Calculated properties

Formula, Space group, Case, Theory, Remark, Substitution energy E_sub [eV]
delafossite ScCuO2, "R-3m, No. 166", "Hf replacing Cu (HfCu), substituted fraction x = 1/7", DFT-PBEsol, -, -0.44
MgCd3Hg3S7, "P1, No. 1", "Al replacing Hg (AlHg) (site 1 of 3), substituted fraction x = 1/6", MACE-MPA-0 (machine-learned potential), -, -1.98
zinc-blende BeSe, "F-43m, No. 216", "Bi replacing Be (BiBe), substituted fraction x = 1/27", DFT-HSE06, doubtful, 5.81
α-SnO, "P4/nmm, No. 129", "Te replacing Sn (TeSn), substituted fraction x = 1/16", DFT (LDA), doubtful: it includes the strain energy of another functional's geometry, 3.29
TiTa2W3, "P4/mmm, No. 123", "Mo replacing Ta (MoTa), substituted fraction x = 1/8", MS-PBEl, doubtful: it includes the strain energy of another functional's geometry, -0.14
Ta2GaC MAX phase, "P6_3/mmc, No. 194", "Sb replacing Ga (SbGa), substituted fraction x = 1/8", PET-MAD-S 1.6 (machine-learned potential), -, 0.84
SrAg2Al2, "Cmme, No. 67", "Cd replacing Al (CdAl) (4-fold site), substituted fraction x = 1/12", PET-MAD-S 1.6 (machine-learned potential), -, 0.07
cubic antiperovskite Ca3GeO, "Pm-3m, No. 221", "Sc replacing Ca (ScCa), substituted fraction x = 1/24", WC, doubtful: it includes the strain energy of another functional's geometry, 0.56
Sc2PdAu, "P4/mmm, No. 123", "Hf replacing Sc (HfSc), substituted fraction x = 1/16", DFT-HSE06, -, 0.73
PtAgBi6, R-3, "Au substituting for Ag, 1 in 4", r²SCAN+SOC, -, -0.45
Rh2PdSb, "I4/mmm, No. 139", "Pt replacing Rh (PtRh), substituted fraction x = 1/16", TM, doubtful: it includes the strain energy of another functional's geometry, 0.08
Sc2Cu2Zn3, C2/m, "Ga substituting for Zn (12-fold site), 1 in 12", DFT-HSE06, -, -0.37
Mg3RuZn8, "P3m1, No. 156", "Sn replacing Mg (SnMg) (next to 1 Mg, 3 Ru and 12 Zn), substituted fraction x = 1/9", WC, doubtful: it includes the strain energy of another functional's geometry, 0.95
YPt3As, "I4mm, No. 107", "Ag replacing Pt (AgPt) (8-fold site), substituted fraction x = 1/15", DFT-r2SCAN, -, 1.15
Ti4GaC2S, "P-6m2, No. 187", "Ge replacing Ga (GeGa), substituted fraction x = 1/4", r²SCAN+SOC, -, -0.32
KTe3O6F, "R-3, No. 148", "Sr replacing K (SrK), substituted fraction x = 1/4", DFT-HSE06, doubtful: it includes the strain energy of another functional's geometry, -0.08
HfTa2Nb3N6, "P-6m2, No. 187", "C replacing N (CN) (next to 6 Nb), substituted fraction x = 1/24", BEEF-vdW, doubtful: it includes the strain energy of another functional's geometry, 0.85
PtPdSi, "Pm, No. 6", "Ga replacing Pt (GaPt) (site 1 of 3), substituted fraction x = 1/12", DFT-r2SCAN, -, 2.10
Cu4Zn8Sn, C2/m, "Al substituting for Zn (14-fold site), 1 in 16", r²SCAN+SOC, -, -0.09
V3W, "P4/mmm, No. 123", "Nb replacing W (Nb_{W}), substituted fraction x = 1/8", r²SCAN+SOC, doubtful: it includes the strain energy of another functional's geometry, 0.43
AgCuAsO4, I-4, "Pb substituting for Ag, 1 in 4", MACE-MPA-0 (machine-learned potential), -, -1.81
In2Ga4P5Sb, "Cm, No. 8", "Sn replacing Ga (SnGa) (site 4 of 4), substituted fraction x = 1/12", DFT-HSE06, doubtful: it includes the strain energy of another functional's geometry, 1.85
Co5Al6, C2/m, "Ni substituting for Co (14-fold site), 1 in 15", DFT-r2SCAN, -, -0.20
Sc5Sb3S, "P-31m, No. 162", "N replacing S (NS), substituted fraction x = 1/6", DFT-HSE06, -, 0.82
InAl4AsSb4, "R3m, No. 160", "Sn replacing In (SnIn), substituted fraction x = 1/4", DFT-r2SCAN, -, 1.06
Ti3NiGe2Si2, "Pm, No. 6", "vanadium replacing Ti (6-fold site), substituted fraction x = 1/12", DFT-PBEsol, -, 0.49
RhCu2, P-3m1, "Fe substituting for Rh, 1 in 9", DFT-HSE06, -, -0.49
ZnGePAs, "I2_12_12_1, No. 24", "Sn replacing Ge (SnGe), substituted fraction x = 1/8", DFT-r2SCAN, -, 0.09
Mo3Ni, "Pm-3n, No. 223", "Pb replacing Mo (PbMo), substituted fraction x = 1/24", DFT-PBEsol, -, 2.15
AuGaTe2, "P1, No. 1", "I replacing Te (ITe) (site 1 of 4), substituted fraction x = 1/12", MACE-MPA-0+D3(BJ) (machine-learned potential), -, -0.73
δ-Pd2Al3, -, "Rh replacing Al (RhAl) (6-fold site), substituted fraction x = 1/27", DFT-HSE06, doubtful: it includes the strain energy of another functional's geometry, 2.38
Mn14FeCo, P4/mmm, "Ti substituting for Mn (site 1 of 5), 1 in 28", DFT-PBEsol, doubtful, 0.21